At the HSE06 hybrid DFT level, Pt on Si's site next to interstitial O in diamond cubic Si [Fd-3m] (charge +1, spin 1/2, about Cs symmetry, nucleus: Si with 1 Pt at 2.33 Å and 3 Si at 2.35 to 2.37 Å, 2.33 Å from the atom with the most spin) (remark: probably depends on the cell's size; the isotropic part lacks core polarization) shows an isotropic ²⁹Si hyperfine coupling a of -22.0 MHz and an axial ²⁹Si hyperfine coupling b (A∥ = a + 2b) of -15.6 MHz.

At the harmonic transition-state theory on RPBE//rev-vdW-DF2 level, loss of one O atom from adsorbed CH3O to the surface, forming CH3* and O*, on Al-terminated RuAl(100) shows a log10 of the forward rate constant in s⁻¹ (200 °C) of -3.6, a log10 of the forward rate constant in s⁻¹ (300 °C) of -0.4, a log10 of the forward rate constant in s⁻¹ (400 °C) of 1.8 and a log10 of the backward rate constant in s⁻¹ (300 °C, per site at unit coverages) of -8.5.

According to r2SCAN meta-GGA, an O atom (bonded to 2 In and 1 Ga; 3.66 Å from the defect) at an O vacancy (charge +2; the missing O was bonded to 2 In and 1 Zn; nearest metals Zn at 2.1 Å, In at 2.4 Å, In at 2.4 Å, Zn at 3.0 Å and In at 3.3 Å) in amorphous In-Ga-Zn oxide (In:Ga:Zn = 5:1:6) (remark: not checked against measurements; a learned potential made the glass; includes a lasting rearrangement of the glass; without the cell's charged background, about 0.2 eV higher per unit of positive charge; with the core hole its sign may differ) has an initial-state O 1s binding-energy shift (relative to its element's mean in the defect-free film) of 0.36 eV and an initial-state O 1s binding-energy shift (relative to the same atom without the defect) of 0.11 eV.

At the r²SCAN+rVV10 level, the reaction Si-H + HBr → Si-Br + H2 of one molecule with one Si-H bond in Si44N62H26 model of a-SiN:H with 20% hydrogen content (at one 1.47 Å bond picked for a low transition state, with the attacked Si bonded to 1 H and 3 N, and the leaving H to 1 Si) (remark: this method missed its lab check on reaction energies; the glass is a bond-switching model; the molecule splits at another bond first) shows a reaction energy (from the free gas and the empty glass, with the by-product removed to the gas, negative if favourable) of -0.01 eV.

At the r²SCAN ΔSCF on r²SCAN+rVV10 geometries level, a C atom (in a molecule with no bond to the surface; bonded to H and 2 C) of intact adsorbed 2,2,6,6-tetramethyl-3,5-heptanedione (enol) on (101) surface of α-cristobalite SiO2 with a single-silanol density of 4.9 nm⁻² (coverage 0.61 per nm²) (remark: not checked against measurements) shows a core-level C 1s binding-energy shift (relative to C bonded to H and 2 C in gaseous Hthd) of 0.48 eV, an initial-state part of the C 1s shift (relative to C bonded to H and 2 C in gaseous Hthd) of 1.03 eV and a final-state (screening) part of the C 1s shift (relative to C bonded to H and 2 C in gaseous Hthd) of -0.55 eV.

According to HSE06 hybrid DFT, Os substituting for Ga (Os_{Ga}) in monoclinic InGaZnO4 (IGZO) [P2/m] (Ga and Zn ordered in rows, charge +2, spin 1/2, about Cs symmetry, nucleus: Ga with 4 O at 1.87 to 1.93 Å, 3.19 Å from the atom with the most spin) (remark: the isotropic part lacks core polarization) has an isotropic ⁶⁹Ga hyperfine coupling a of -10.3 MHz and an axial ⁶⁹Ga hyperfine coupling b (A∥ = a + 2b) of 0.34 MHz.

At the r2SCAN meta-GGA level, a freestanding 3.07 nm thick membrane with (111) surface orientation, made of cubic Al3Sc (scandium trialuminide) [Pm-3m] (13 atomic layers, with 3.5 H atoms/nm² adsorbed in an ordered layer on the top face, 300 K, current along [10-1], by projection on atomic spheres) shows a share of the ballistic conductance carried by surface states (over 75% of their weight within 5 Å of the surface) of 4 %.

According to HSE06 hybrid DFT, Na substituting for Hf (Na_{Hf}) in monoclinic hafnium oxide (net spin 0 μB at charge -1 and 1 μB at charge -2) (remark: one charge is never the lowest (negative U); such values missed their lab check) has a relaxation energy (charge -2, from the geometry of charge -1) of 4.54 eV.

According to r²SCAN+rVV10, atomic H adsorbed on bare Ir(111) (coverage 0.98 per nm²) has a shortest bond from adsorbate H to surface Ir of 1.59 Å.

According to B3LYP-D4/C-PCM with no outer waters, C2H4O2S (solvent: water) (singlet, protonated at carboxyl O and thiol S; ligand, in any protonation state: thioglycolate) has a O-H bond length of the most positive H of 0.977 Å and a zero-point energy of 159.8 kJ/mol.

According to transition-state theory on PBE0-D3(BJ), the gas-phase reaction SnMe3(OEt) → SnMe3(OH) + C2H4 (remark: not checked against measurements) has a log10 of the high-pressure rate constant in s⁻¹ (200 °C) of -14.1, a log10 of the high-pressure rate constant in s⁻¹ (300 °C) of -9.2 and a log10 of the high-pressure rate constant in s⁻¹ (400 °C) of -5.8.

According to ωB97M-V//r²SCAN+rVV10, the reaction SiMe2(nBu)(NMe2) → SiMe2(nBu)* + NMe2* (SiMe2(nBu)(NMe2) = butyl(dimethylamino)dimethylsilane) on amorphous Al2O3 with 7.2 OH per nm² (2.22 nm² cell) (remark: r2SCAN+rVV10 missed its lab check on barriers; one patch of a glass that a learned potential made; the slab has a lower form) has an activation barrier (from the adsorbed state) of 1.60 eV and a transition-state energy (relative to the separated reactants) of 0.03 eV.

At the transition-state theory on r²SCAN+rVV10 level, the reaction [C4H10N]H* + RuO4 → [C4H10N]ORuO2(OH)* at a full inhibitor layer of butylamine (bound by BuNH2 → C4H11N*; 1.7 per nm²) on amorphous Si3N4 film surface with NH2 and NH site densities of 4.3 and 4.3 nm⁻², respectively (1.16 nm² cell, gas at 10 Pa) (remark: not checked against measurements; its edge-sharing tetrahedra may be unusually reactive; one patch of a glass that a learned potential made; the adsorbed precursor is ionized, so this holds only at about one per cell; the slab has a lower form; with estimated vibrations) shows a Arrhenius activation energy of the reaction from the adsorbed state (250 °C) of 0.83 eV, a log10 of the prefactor of the reaction from the adsorbed state in s⁻¹ (250 °C) of 11.3 and a log10 of the rate constant of the reaction from the adsorbed state in s⁻¹ (250 °C) of 3.4.

According to scalar-relativistic MP2, an isolated pair of neutral Pd and Au atoms (lowest electronic state found, relative to the separate atoms) (remark: not checked against measurements) has an interaction energy (0.4 Å apart) of 8117.8 eV, an interaction energy (1 Å apart) of 281.5 eV, an interaction energy (1.1 Å apart) of 179.7 eV, an interaction energy (1.2 Å apart) of 115.9 eV, an interaction energy (1.3 Å apart) of 75.31 eV and an interaction energy (1.4 Å apart) of 48.03 eV.

At the GGA-PBEsol level, an individual tungsten atom adsorbed on the (110) surface of tantalum under an equibiaxial compressive strain of 1.5% (remark: the same calculation in r2SCAN+rVV10 missed its lab check on metal adatoms) shows an adsorption energy from the free atom (negative if bound) of -7.245 eV.

According to r²SCAN-D4//ωB97X-D3(BJ), the gas-phase reaction e + FeH2 → FeH + H⁺ + 2e (remark: not checked against measurements) has a thermochemical threshold energy at 0 K of 16.25 eV.

According to scalar-relativistic Hartree-Fock, a free pair of neutral silicon and lanthanum atoms (lowest electronic state found, head-on collision, by centre-of-mass energy) (remark: not checked against measurements) has a distance of closest approach (at 1000 eV) of 0.565 Å and a distance of closest approach (at 3000 eV) of 0.3802 Å.

According to scalar-relativistic ωB97M-V, an isolated pair of neutral Sc and Y atoms (lowest electronic state found, head-on collision, by centre-of-mass energy) (remark: not checked against measurements) has a distance of closest approach (at 1000 eV) of 0.565 Å and a distance of closest approach (at 3000 eV) of 0.3879 Å.

According to ωB97M-V/SMD//B3LYP-D4, the wet chemical oxidation of the Si-Si bond in silicon (cluster model SiH(SiH3)2-SiH3) by aqueous HO2⁻ (3 further explicit waters, etchant at 1 mol/L, multistep oxidation) (remark: this method missed its lab check; the change with temperature is unreliable) has a Gibbs energy barrier at 80 °C (largest rise from the reactants or any minimum reached first) of 49.8 kJ/mol and a log10 of the Eyring rate per bond in s⁻¹ (80 °C, 1 mol/L of etchant) of 5.5.

At the RPBE//rev-vdW-DF2 level, CH2OH(ads) → HCHO(ads) + H(ads) on the Ru(0001) surface (remark: not checked against measurements) shows a reaction energy (each species adsorbed separately) of -0.40 eV.

According to r2SCAN meta-GGA, a Zn atom (bonded to 4 O; 3.69 Å from the defect) at an O vacancy (charge +2; the missing O was bonded to 1 Ga and 3 Zn; nearest metals Zn at 2.1 Å, Zn at 2.2 Å, Zn at 2.3 Å, Ga at 2.4 Å and Zn at 3.5 Å) in amorphous Ga-Zn oxide (Ga:Zn = 1:5) (remark: such values missed their lab check; a learned potential made the glass; includes a lasting rearrangement of the glass) has a quadrupole coupling C_Q of ⁶⁷Zn of 20.1 MHz and a field-gradient asymmetry η of 0.72.

At the r²SCAN+rVV10 level, (Al,Si):ZrO2, tetragonal P42/nmc, 12.5% Al plus 6.25% Si cation-site substitution with compensating vacancies on 3.12% of O sites (stress-free, one quasi-random Zr26Al4Si2O62 cell) shows a density of 5.624 g/cm³ and an effective polar phonon frequency of 260 cm-1.

According to rev-vdW-DF2, Sn in place of one Ta atom 3.3 Å below the Si-terminated TaSi2(10-12) surface (remark: this method missed its lab check on pure metals; metastable, as a structure with a displaced host atom lies lower) has a substitution energy (Sn taken from solid α-Sn, Ta returned to solid Ta) of 4.20 eV.

According to ωB97M-V//ωB97X-D3(BJ), the gas-phase ion-pair formation e⁻ + AlMe2(OMe) → AlMe(OMe)⁺ + CH3⁻ + e⁻ (remark: not checked against measurements) has a thermochemical threshold energy at 0 K of 9.82 eV.

According to HSE06 on r²SCAN geometries, an O atom (bonded to 2 In, 1 Ga and 1 Zn; 2.82 Å from the defect) at interstitial H (charge -1; as a hydroxyl; nearest metals Zn at 2.4 Å, Zn at 2.7 Å, In at 2.7 Å, In at 2.7 Å and In at 2.8 Å) in amorphous 1:3:6 indium-gallium-zinc oxide (remark: such values missed their lab check; a learned potential made the glass; metals trap two of the electrons, and in HSE06 such forms are almost never as stable as charge +1; includes a lasting rearrangement of the glass) has a quadrupole coupling C_Q of ¹⁷O of -2.18 MHz.

According to transition-state theory with Eckart tunneling on PBE0-D3(BJ)//ωB97X-D3(BJ), the silyl-transfer reaction GeCl4 + Si2H6 → GeCl3SiH3 + SiH3Cl in the gas phase (remark: not checked against measurements) has a log10 of the rate constant in cm³ molecule⁻¹ s⁻¹ (100 °C, high-pressure limit) of -42.8, a log10 of the rate constant in cm³ molecule⁻¹ s⁻¹ (200 °C, high-pressure limit) of -36.7, a log10 of the rate constant in cm³ molecule⁻¹ s⁻¹ (300 °C, high-pressure limit) of -32.7 and a log10 of the rate constant in cm³ molecule⁻¹ s⁻¹ (400 °C, high-pressure limit) of -29.9.

According to HSE06 hybrid DFT, the O–O complex (O_{N}–O_{N}) in cubic BN (boron nitride) [F-43m] (in its lowest form at each charge) (remark: the pair may not be bound; not checked against measurements) has a transition level above valence band (+2/0) of 4.06 eV, a pressure coefficient of the transition level's height above the valence band (+2/0) of 8 meV/GPa and a pressure coefficient of the transition level's depth below the conduction band (+2/0) of -5 meV/GPa.

According to transition-state theory on r²SCAN+rVV10, the reaction [C8H17S]* + Ru(tmm)(CO)3 → [C8H17S]Ru(tmm)(CO)2* + CO (Ru(tmm)(CO)3 = tricarbonyl(trimethylenemethane)ruthenium) at a full inhibitor layer of 1-octanethiol (bound by OctSH → C8H17S* + ½ H2; 6.1 per nm²), less one molecule per cell, on Cu(111) (clean surface) (1.48 nm² cell, gas at 10 Pa) (remark: not checked against measurements; a structure isn't fully relaxed; from a constrained structure, not a true saddle; other bonds change too; with estimated vibrations) has a Arrhenius activation energy of the reaction from the adsorbed state (250 °C) of 3.16 eV, a log10 of the prefactor of the reaction from the adsorbed state in s⁻¹ (250 °C) of 13.0, a log10 of the rate constant of the reaction from the adsorbed state in s⁻¹ (250 °C) of -17.4 and a log10 of the reaction probability per collision (250 °C) of -30.4.

According to r²SCAN+rVV10//rev-vdW-DF2, *CH3C(O)O + *O → *CH2C(O)O + *OH on Rh(211) (remark: the same calculation in rev-vdW-DF2 missed its lab check; the slab's lower magnetic state isn't used) has an activation barrier from the separately adsorbed reactants of 1.50 eV.

According to r²SCAN + T-matrix and Boltzmann transport, W substituting for Ge (W_{Ge}) in zinc blende GeSi (ordered model, neutral, 2 unpaired electrons) (remark: this method missed its lab check; leaves out scattering by the defect's spin or reorientation; the real, disordered material conducts heat much less well) has a lattice thermal conductivity at 300 K (1e17 defects/cm³) of 127 W/(m K), a lattice thermal conductivity at 300 K (1e18 defects/cm³) of 119 W/(m K), a lattice thermal conductivity at 300 K (1e19 defects/cm³) of 87.6 W/(m K), a lattice thermal conductivity at 300 K (1e20 defects/cm³) of 41.0 W/(m K) and a lattice thermal conductivity at 300 K (1e21 defects/cm³) of 14.1 W/(m K).

According to CCSD(T)//ωB97X-D3(BJ), the gas-phase ion-pair formation e⁻ + iPr-fmd → (CH3)2CHNCHN⁻ + iPr⁺ + e⁻ (parent molecule: the neutral radical of the N,N'-diisopropylformamidinato ligand) (remark: not checked against measurements) has a thermochemical threshold energy at 0 K of 8.75 eV.

According to DFT-LDA, a rutile TiO2 supercell (8 formula units) containing 1 oxygen vacancy and 2 Al substituting for Ti (lowest arrangement found, (101) film strained 50% of the way to the lattice of MoO2, space group P1, the ideal rutile cell's axes) (remark: the same calculation in PBEsol on the r2SCAN+rVV10 structure missed its lab check) has an optical permittivity along a of 5.37, an optical permittivity along b of 5.50 and an optical permittivity along c of 6.49.